DFT (r2SCAN) gives cleavage through a sheet of interstitial H in the (10-10) plane of AlN in P63mc (wurtzite structure, 6.47 H per nm² or 1 per primitive cell of the plane, neutral cell, cut between atomic planes 1.79 Å apart, with Al and N outermost on both sides) a maximum atomic moment m_max at a rigid cleavage opening of 0.25 Å of 0.30 μB, a maximum atomic moment m_max at a rigid cleavage opening of 0.45 Å of 0.29 μB, a maximum atomic moment m_max at a rigid cleavage opening of 0.65 Å of 0.28 μB, a maximum atomic moment m_max at a rigid cleavage opening of 0.9 Å of 0.26 μB, a maximum atomic moment m_max at a rigid cleavage opening of 1.4 Å of 0.24 μB and a maximum atomic moment m_max at a rigid cleavage opening of 2.2 Å of 0.29 μB.
PBEsol on rescaled r2SCAN geometries gives a free-standing (111) nanofilm (thickness 0.22 nm) of Rh (rhodium) in Fm-3m (1-atom-thick layer) a highest atom-resolved magnetic moment of 1.20 μB and a sum of local magnetic moments per 1-atom cell of 1.20 μB.
PBEsol on rescaled r2SCAN geometries gives a free-standing 0.7 nm thick (10-10) film of Ru in P63/mmc (6 atomic layers, both faces Ru-terminated and cut 0.78 Å above the next layer, with 8.7 H atoms/nm² adsorbed in an ordered layer on the top face) (remark: functionals differ widely on its moments) a highest atom-resolved magnetic moment of 0.00 μB.
DFT (r2SCAN) predicts that an isolated [110] nanowire with a diameter of 0.81 nm, made of NiSi2 (nickel disilicide) in Fm-3m (15-atom Ni5Si10 repeat unit) (remark: magnetic here, unlike the bulk, perhaps spuriously; another spin state competes) has a highest atom-resolved magnetic moment of 0.09 μB, an algebraically smallest magnetic moment on any atom (largest moment defined as positive) of -0.01 μB and a sum of local magnetic moments per 15-atom cell of 0.12 μB.
DFT (PBEsol) gives decohesion at a (0001) layer of gallium atoms substituting for cobalt in Co (cobalt) in P63/mmc (Γ_Ga = 4.78 nm⁻² (1 per 4 primitive 2D cells), cell charge q = 0, cleaved between atomic planes spaced by 1.98 Å) a maximum atomic moment m_max at a rigid cleavage opening of 0.25 Å of 1.70 μB, a maximum atomic moment m_max at a rigid cleavage opening of 0.45 Å of 1.73 μB, a maximum atomic moment m_max at a rigid cleavage opening of 0.52 Å of 1.74 μB, a maximum atomic moment m_max at a rigid cleavage opening of 0.65 Å of 1.75 μB, a maximum atomic moment m_max at a rigid cleavage opening of 0.9 Å of 1.76 μB and a maximum atomic moment m_max at a rigid cleavage opening of 1.4 Å of 1.77 μB.
DFT (r2SCAN) gives a free-standing (001) nanofilm (thickness 0.39 nm) of MoSi2 (molybdenum disilicide) in I4/mmm (3 atomic layers thick, Si surface and Mo subsurface layers on each side, 1.29 Å apart before relaxation) (remark: the relaxation wasn't fully converged; magnetic here, unlike the bulk, perhaps spuriously; functionals differ widely on its moments) a highest atom-resolved magnetic moment of 0.62 μB, an algebraically smallest magnetic moment on any atom (largest moment defined as positive) of 0.08 μB and a sum of local magnetic moments per 3-atom cell of 0.78 μB.
RPBE on rescaled r2SCAN geometries predicts that an isolated [2-1-10] nanowire with a diameter of 0.43 nm, made of TaN (tantalum nitride) in P-6m2 (4-atom Ta2N2 repeat unit) has a highest atom-resolved magnetic moment of 0.17 μB, an algebraically smallest magnetic moment on any atom (largest moment defined as positive) of -0.10 μB and a sum of local magnetic moments per 4-atom cell of 0.05 μB.
RPBE on rescaled r2SCAN geometries gives a free-standing (11-20) nanofilm (thickness 1.17 nm) of WC (tungsten carbide) in P-6m2 (8 ML thick) (remark: functionals differ widely on its moments) a highest atom-resolved magnetic moment of 0.12 μB, an algebraically smallest magnetic moment on any atom (largest moment defined as positive) of -0.01 μB and a sum of local magnetic moments per 16-atom cell of 0.20 μB.
DFT (r2SCAN) predicts that a free-standing (100) nanofilm (thickness 0.48 nm) of W (tungsten) in Im-3m (3 ML thick) (remark: magnetic here, unlike the bulk, perhaps spuriously; functionals differ widely on its moments) has a highest atom-resolved magnetic moment of 0.87 μB, an algebraically smallest magnetic moment on any atom (largest moment defined as positive) of -0.16 μB and a sum of local magnetic moments per 3-atom cell of 1.58 μB.
PBEsol on rescaled r2SCAN geometries gives a free-standing 0.62 nm thick (111) film of Cu in Fm-3m (3 atomic layers, with 9 Cl atoms/nm² adsorbed in an ordered layer on the top face) a highest atom-resolved magnetic moment of 0.00 μB.
DFT (r2SCAN) gives a free-standing (112) nanofilm (thickness 0.23 nm) of Al3Ti (titanium trialuminide) in I4/mmm (D022 structure, 1 atomic layer) (remark: magnetic here, unlike the bulk, perhaps spuriously) a highest atom-resolved magnetic moment of 1.67 μB, an algebraically smallest magnetic moment on any atom (largest moment defined as positive) of 0.02 μB and a sum of local magnetic moments per 4-atom cell of 1.77 μB.
RPBE on rescaled r2SCAN geometries gives a free-standing 0.37 nm thick (111) film of TiN in Fm-3m (3 atomic layers, both faces Ti-terminated) a highest atom-resolved magnetic moment of 0.45 μB, an algebraically smallest magnetic moment on any atom (largest moment defined as positive) of -0.45 μB and a sum of local magnetic moments per 3-atom cell of 0.00 μB.
DFT (r2SCAN) gives an isolated [110] nanowire with a diameter of 1.25 nm, made of NbP (niobium phosphide) in I41md (36-atom Nb18P18 repeat unit) (remark: partly reconstructed from the ideal cut; magnetic here, unlike the bulk, perhaps spuriously; functionals differ widely on its moments; its moments gain little, and may vanish with more k-points) a highest atom-resolved magnetic moment of 0.67 μB, an algebraically smallest magnetic moment on any atom (largest moment defined as positive) of -0.03 μB and a sum of local magnetic moments per 36-atom cell of 0.80 μB.
RPBE on rescaled r2SCAN geometries predicts that a free-standing 1.1 nm thick (100) film of Mo in Im-3m (7 atomic layers) (remark: functionals differ widely on its moments) has a highest atom-resolved magnetic moment of 0.00 μB.
RPBE on rescaled r2SCAN geometries gives a free-standing (111) nanofilm (thickness 0.69 nm) of TiAl (titanium aluminide) in P4/mmm (3 atomic layers thick, indices refer to the four-atom unit cell) (remark: functionals differ widely on its moments) a highest atom-resolved magnetic moment of 0.71 μB, an algebraically smallest magnetic moment on any atom (largest moment defined as positive) of -0.01 μB and a sum of local magnetic moments per 6-atom cell of 1.59 μB.
RPBE on rescaled r2SCAN geometries gives an isolated [111] nanowire with a diameter of 0.44 nm, made of IrAl in Pm-3m (6-atom Al3Ir3 repeat unit) a highest atom-resolved magnetic moment of 0.38 μB, an algebraically smallest magnetic moment on any atom (largest moment defined as positive) of 0.00 μB and a sum of local magnetic moments per 6-atom cell of 1.14 μB.